First-principles data

According to r2SCAN+rVV10, a surface Ir atom (bonded to 9 Ir, and to Cl of the adsorbate; 1.2 Å below the adsorbate-free surface's top heavy atom) beside intact adsorbed HCl on Ir(111) surface with a 1/4 ML (2×2) oxygen overlayer in fcc hollow sites (adsorbed at an areal density of 0.98/nm²) (remark: at best metastable, as a reacted form is lower) has a shortest bond length Ir-Ir of 2.71 Å, a longest bond length Ir-Ir of 2.73 Å and a bond length Ir-Cl (to the adsorbate) of 2.54 Å.